r²SCAN+U predicts that Ba<sub>2</sub>SrCu<sub>2</sub>HgO<sub>6</sub> in P4/mmm, #123 has a quadrupole coupling size (Sr) of 46.1 MHz, a highest NQR line (Sr) of 7.68 MHz, a field gradient Vzz (Cu) of -4.39 ×10²¹ V/m², a field gradient's asymmetry (Cu) of 0.00, a quadrupole coupling size (Cu) of 23.4 MHz and a highest NQR line (Cu) of 11.7 MHz. r2SCAN meta-GGA predicts that Ni<sub>3</sub>CuO in Pm-3m, #221 has a nearest neighbours (Ni–O) of 1.87 Å and a nearest neighbours (Ni–Cu) of 2.65 Å. r2SCAN meta-GGA predicts that Zr<sub>2</sub>Co<sub>3</sub>Ga in P6<sub>3</sub>/mmc, #194 has a shear modulus of 72.5 GPa, a Young's modulus of 186 GPa, a Poisson ratio of 0.28, a density of 8.08 g/cm³, a hydrostatic bulk modulus of 142 GPa and a universal anisotropy index of 0.57. r2SCAN meta-GGA predicts that Au<sub>3</sub>GeSb in C2/m, #12 has a unscreened plasma energy of free electrons of 4.45 eV, a least unscreened plasma energy over polarisations of 3.50 eV, a lowest plasmon of 11.99 eV, a plasmonic quality −ε1/ε2 at 633 nm of 0.34, a sunlight absorbed by an opaque piece of 34 % and a daylight through a 10 nm film of 18 %.